crystal  space group  case  method  result
strontium nickel platinum germanide (SrNiPtGe)  P2/m  superlattice with a 1 + 1 repeat  DFT (r2SCAN)  average distance from Ni to its 6 nearest neighbors 2.508 Å; average distance from Pt to its 6 nearest neighbors 2.571 Å
L10 IrTi  -  -  DFT (PBEsol)  E$_{form}$ -0.86 eV per atom